Calculations on an O atom (bonded to 1 In and 2 Ga; 3.13 Å from the defect) at an O vacancy (charge 0; the missing O was bonded to 3 In and 1 Ga; nearest metals In at 1.5 Å, Ga at 1.8 Å, In at 2.6 Å, In at 2.7 Å and Ga at 3.2 Å) in amorphous InGaZnO4 of low density (5.53 g/cm³) with LAK on r2SCAN geometries (remark: such values missed their lab check; a learned potential made the glass; includes a lasting rearrangement of the glass) yield a ¹⁷O C_Q of 3.87 MHz. With CCSD(T)//PBE0-D3(BJ), we obtain for the gas-phase reaction Ru(allyl)2(cod) + H2 → Ru(allyl)H(cod) + propene (cod: 1,5-cyclooctadiene) (remark: not checked against measurements; a species has a lower, rearranged form) a ΔrH(298 K) of 73.2 kJ/mol. With harmonic transition-state theory on RPBE//rev-vdW-DF2, we obtain for CH3CHCH2(ads) → CH3CHCH(ads) + H(ads) on Si-terminated C54-phase TiSi2(111) a common logarithm of the rate constant of the back reaction in s⁻¹ per site, at 300 °C and unit coverages of 6.6 and a log10 of the reactive sticking coefficient at 300 °C of -12.5. Calculations on EtOH adsorbed on Ru(0001), with a full layer of H in fcc hollows (adsorbed as the whole molecule, 0.99 per square nanometre) with r2SCAN+rVV10 yield a Q_Bader(adsorbate), net of 0.00 e and a ΔΦ of -0.32 eV. Calculations on the reaction ZrCl* + H* → Zr* + HCl* on Si-terminated ZrSi2(021) (axes c < a < b) with r2SCAN+rVV10//rev-vdW-DF2 (remark: this method puts whole depositions too far uphill) yield a ΔE of reaction with adsorbates at infinite separation of 2.85 eV. With DD-r2SCAN, we obtain for Pt_i in beta-Si3N4 (total spin moment of 1 μB in the -1 charge state and 0 μB in the -2 charge state) (remark: one charge is never the lowest (negative U)) a configuration coordinate displacement ΔQ for the -1/-2 transition of 1.46 amu^½ Å and a maximum ionic displacement between the -1 and -2 charge states of 0.11 Å. Calculations on adsorbed Al(CH3)Cl on the Al-terminated γ-TiAl(110) surface with rev-vdW-DF2 (remark: this method missed its lab check) yield a formation energy relative to Al(s), CH4(g), HCl(g) and H2(g) of -1.74 eV. With ωB97M-V//r2SCAN+rVV10, we obtain for PCl3 adsorbed on methyl-terminated amorphous SiO2 with residual OH (2.8 Si-CH3 and 1.4 OH per nm²), a model of SiOCH (1.45 nm² supercell) (remark: not checked against measurements; one patch of a glass that a learned potential made; the slab may have a lower form) an adsorption energy for molecular (undissociated) adsorption, negative if favourable of -0.58 eV. With RPBE//rev-vdW-DF2, we obtain for an adlayer of EtCp on Rh(111) (1.01 nm² cell) (remark: not checked against measurements; a forced packing, past saturation) a ΔEf per adsorbate at 4.0 nm^-2 vs. CH4(g) and H2(g), mean of 8.90 eV. Calculations on Sc7P3 (P6_3mc, no. 186) with optB88-vdW//rev-vdW-DF2 (remark: not checked against measurements) yield a formation free energy at 200 °C with harmonic phonons, referenced to solid Sc and black phosphorus of -1.005 eV atom⁻¹, a formation free energy at 300 °C with harmonic phonons, referenced to solid Sc and black phosphorus of -1.003 eV atom⁻¹ and a formation free energy at 400 °C with harmonic phonons, referenced to solid Sc and black phosphorus of -1.001 eV atom⁻¹. With DFT-r2SCAN, we obtain for a Ga atom (bonded to 4 O; 3.82 Å from the defect) at an O vacancy holding two H (charge 0; as two H on metals; the missing O was bonded to 2 In, 1 Ga and 1 Zn; nearest metals Ga at 2.2 Å, Zn at 2.2 Å, In at 2.2 Å, In at 2.3 Å and In at 3.6 Å) in amorphous In-Ga-Zn oxide (In:Ga:Zn = 10:1:1) (remark: such values missed their lab check; a learned potential made the glass; the sign means little, as η is near 1) a C_Q(⁷¹Ga) of 15.9 MHz and an EFG tensor asymmetry of 0.91. Calculations on NiBr(NH2)⁺ → NH2⁺ + NiBr (gas phase) with ωB97M-V//ωB97X-D3(BJ) (remark: not checked against measurements; a ground state's spin is unsure; spin-contaminated) yield an E_diss at 0 K of 4.66 eV. With DFT-r2SCAN, we obtain for the 48 Ga atoms in amorphous indium gallium zinc oxide with an atomic ratio of In:Ga:Zn = 1:4:1 (quenched, defect-free, sample ID 2) (remark: not checked against measurements; a learned potential made the glass) a mean initial-state Ga 1s BE shift of the 28 atoms with 4 O nearest neighbors (vs. the overall Ga mean) of 0.01 eV, a mean initial-state Ga 1s BE shift of the 16 atoms with 5 O nearest neighbors (vs. the overall Ga mean) of 0.04 eV and a mean initial-state Ga 1s BE shift of the 4 atoms with 6 O nearest neighbors (vs. the overall Ga mean) of -0.23 eV. With r2SCAN + T-matrix and Boltzmann transport, we obtain for N_As in cubic BAs (F-43m, no. 216) (uncharged) (remark: this method missed its lab check) a defect density threshold for 10% suppression of κph at room temperature of 7.6e+17 cm^-3 and a defect density threshold for 50% suppression of κph at room temperature of 8.6e+18 cm^-3. With DFT-HSE06, we obtain for the (N_i + Sb_Si) complex in diamond cubic Si (Fd-3m, no. 227) (charge +1, spin 1/2, about Cs symmetry, nucleus: Si with 1 N at 1.77 Å and 3 Si at 2.33 to 2.44 Å, 3.04 Å from the atom with the most spin) (remark: sensitive to the k-mesh; the isotropic part lacks core polarization) a ²⁹Si isotropic hf coupling (Axx + Ayy + Azz)/3 of -51.4 MHz and an anisotropic HF interaction constant b for ²⁹Si (defined by A∥ = a + 2b) of -1.82 MHz. Calculations on Mo_Hf in m-HfO2 (charge -1, spin 3/2, about C1 symmetry, nucleus: Hf with 7 O at 2.03 to 2.24 Å, 3.35 Å from the atom with the most spin) with DFT-HSE06 (remark: hardly checked against measurements for such a metal; the isotropic part lacks core polarization) yield a hafnium-177 hyperfine interaction tensor eigenvalue closest to zero of 4.41 MHz, a hafnium-177 hyperfine interaction tensor eigenvalue with the middle absolute value of 4.81 MHz and a ¹⁷⁷Hf A-tensor eigenvalue of largest magnitude of 5.19 MHz.